Simulation summary

formula	system	theory	remark	quadrupole coupling C_Q of ¹⁷O [MHz]	field-gradient asymmetry η
low-density a-InGaZnO$_{4}$ (ρ = 4.75 g/cm³)	O atom (neighbours Ga at 1.99 Å (which has 5 O), In at 2.01 Å (4 O), Zn at 2.02 Å (4 O); 2.78 Å from the defect) at interstitial H (charge -1; as H on metal; nearest metals Zn at 1.6 Å, In at 2.5 Å, Zn at 2.7 Å, Zn at 3.0 Å and In at 3.1 Å)	LAK on r²SCAN geometries	such values missed their lab check; a learned potential made the glass; usually not the lowest form at this charge; includes a lasting rearrangement of the glass	-3.25	0.82